TaRu3Co2 (space group P-6m2); DFT-r2SCAN; density of electronic states g(E) within roughly 0.2 eV on either side of the Fermi level 1.068 states/eV per atom; spin polarization near EF 1.13 %; maximum local spin moment 1.823 μB
IrTa3 (space group Pm-3n); DFT-r2SCAN; density of electronic states g(E) within roughly 0.2 eV on either side of the Fermi level 0.323 states/eV per atom; shear modulus (VRH average) 135.1 GPa; Hill-averaged Young's modulus 345.6 GPa; elastic modulus C11 524.1 GPa; elastic modulus C12 128.3 GPa; elastic modulus C44 104.2 GPa
Pb3SiGe4 (space group Amm2); DFT-PBEsol; density of electronic states g(E) within roughly 0.2 eV on either side of the Fermi level 0.179 states/eV per atom; shear modulus (VRH average) 20.10 GPa; Hill-averaged Young's modulus 52.77 GPa; VRH Poisson's ratio 0.313; longitudinal wave speed cL in a polycrystal 3.297 km s⁻¹; polycrystalline shear wave velocity 1.721 km s⁻¹
InMgZr2 (space group I4/mmm); BEEF-vdW; density of electronic states g(E) within roughly 0.2 eV on either side of the Fermi level 0.961 states/eV per atom; Fermi-surface average of vF 3.724 10⁵ m/s
InEr2La (space group P4/mmm); DFT-PBEsol (remark: doubtful: the run may have ended in a false, metastable or unconverged electronic or spin state); density of electronic states g(E) within roughly 0.2 eV on either side of the Fermi level 4.750 states/eV per atom; Fermi-surface average of vF 0.665 10⁵ m/s; spin polarization near EF -82.19 %
Au2TiHf (space group P4mm), biaxially strained by -1.5% in the (001) plane; r2SCAN+D3(BJ)-ATM; density of electronic states g(E) within roughly 0.2 eV on either side of the Fermi level 0.480 states/eV per atom; Fermi-surface average of vF 4.693 10⁵ m/s; E_strain 5.005 meV per atom; average in-plane stress (σxx + σyy)/2 (tensile > 0) -2.947 GPa
Ga4NP2Sb (space group P3m1), -1% axial strain in the [1-100] direction; TM; density of electronic states g(E) within roughly 0.2 eV on either side of the Fermi level 0.120 states/eV per atom
PtLa2Si3 (space group Imm2); BLYP; density of electronic states g(E) within roughly 0.2 eV on either side of the Fermi level 0.428 states/eV per atom